First-principles data

a-Ga-Zn-O (cation ratio Ga:Zn = 5:1), O atom (bonded to 3 Ga and 1 Zn; 3.04 Å from the defect) at an O vacancy holding one H (charge -1; as H on metal; the missing O was bonded to 3 Ga and 1 Zn; nearest metals Ga at 1.6 Å, Ga at 1.7 Å, Ga at 2.3 Å, Zn at 2.6 Å and Ga at 3.4 Å) | LAK on r2SCAN geometries (remark: such values missed their lab check; a learned potential made the glass; metals trap two of the electrons) | ¹⁷O C_Q 2.46 MHz
amorphous In-Ga-Zn oxide (In:Ga:Zn = 3:2:1), O atom (bonded to 1 In and 2 Ga; 3.90 Å from the defect) at interstitial H (charge +1; as a hydroxyl; nearest metals Zn at 2.4 Å, In at 2.6 Å, Zn at 2.8 Å, Ga at 3.2 Å and Ga at 3.4 Å) | LAK on r2SCAN geometries (remark: such values missed their lab check; a learned potential made the glass) | ¹⁷O C_Q 4.42 MHz
a-In-Ga-O (cation ratio In:Ga = 3:1), O atom (bonded to 3 In; 3.26 Å from the defect) at interstitial H (charge -1; as a hydroxyl; nearest metals In at 2.5 Å, In at 2.6 Å, In at 2.8 Å, In at 3.0 Å and In at 3.3 Å) | DFT (r2SCAN) (remark: such values missed their lab check; a learned potential made the glass; it may ionize in a larger cell; metals trap two of the electrons, and in HSE06 such forms are almost never as stable as charge +1) | ¹⁷O C_Q 3.59 MHz | electric-field-gradient (EFG) asymmetry η 0.65
a-In-Zn-O (cation ratio In:Zn = 1:3), O atom (bonded to 1 In and 3 Zn at 1.98 to 2.20 Å) (the lower in coupling of 2 such), defect-free, melt-quenched sample 7 | DFT (r2SCAN) (remark: such values missed their lab check; a learned potential made the glass) | ¹⁷O C_Q -1.70 MHz | electric-field-gradient (EFG) asymmetry η 0.48
non-crystalline In–Ga–Zn oxide with [In]:[Ga]:[Zn] = 2:1:2, O atom (bonded to 2 In and 1 Zn; to 3 In and 1 Zn without the defect; 1.78 Å from the defect) at interstitial H (charge +1; as a hydroxyl; nearest metals Zn at 2.5 Å, In at 2.7 Å, Zn at 2.7 Å, In at 2.8 Å and In at 3.5 Å) | HSE06 on r2SCAN geometries (remark: such values missed their lab check; a learned potential made the glass; includes a lasting rearrangement of the glass) | ¹⁷O C_Q -3.66 MHz
amorphous Ga2O3, O atom (bonded to 3 Ga at 1.87 to 1.90 Å), defect-free, quenched sample 5 | DFT (r2SCAN) (remark: such values missed their lab check; a learned potential made the glass) | ¹⁷O C_Q 6.17 MHz | electric-field-gradient (EFG) asymmetry η 0.40
a-Ga-Zn-O (cation ratio Ga:Zn = 2:1), O atom (bonded to 2 Ga and 1 Zn; 3.47 Å from the defect) at an O vacancy holding one H (charge +1; as H on metal; the missing O was bonded to 2 Ga and 1 Zn; nearest metals Zn at 1.7 Å, Ga at 1.8 Å, Ga at 3.1 Å, Ga at 3.3 Å and Ga at 3.3 Å) | DFT (r2SCAN) (remark: such values missed their lab check; a learned potential made the glass) | ¹⁷O C_Q 5.16 MHz | electric-field-gradient (EFG) asymmetry η 0.29
a-In-Zn-O (cation ratio In:Zn = 1:1), O atom (bonded to 2 In and 2 Zn; 3.58 Å from the defect) at an O vacancy (charge +2; the missing O was bonded to 1 In and 3 Zn; nearest metals In at 1.9 Å, Zn at 2.2 Å, Zn at 2.6 Å, Zn at 3.0 Å and Zn at 3.3 Å) | DFT (r2SCAN) (remark: such values missed their lab check; a learned potential made the glass; includes a lasting rearrangement of the glass) | ¹⁷O C_Q 2.95 MHz | electric-field-gradient (EFG) asymmetry η 0.43